Simulation summary

Within HSE, CoCl2·H2O (Pna21, no. 33) is found to have a calculated energy band gap of 4.31 eV.

C3H9N3O3 (P-1, no. 2) was studied in HSE, where its calculated energy band gap equals 5.63 eV.

Within HSE, CsKZnSn (P21/m) is found to have a calculated energy band gap of 0.42 eV.

Within HSE, Cs3ThU2Te6 (C2/m, no. 12) is found to have a calculated energy band gap of 0.00 eV.

NaAgPuBr6 (P-31c, no. 163) was studied in HSE, where its calculated energy band gap equals 1.53 eV.

AgZn3Ga (Cmcm, no. 63) was studied in r²SCAN, where its calculated energy band gap equals 0.00 eV.

Ca2GeSiN4 (I-4, no. 82) was studied in GW (G0W0@r²SCAN), where its calculated energy band gap equals 5.40 eV.

Within HSE, Cs2NaSmBr6 (Fm-3m) (remark: 4f levels left out) is found to have a calculated energy band gap of 5.37 eV.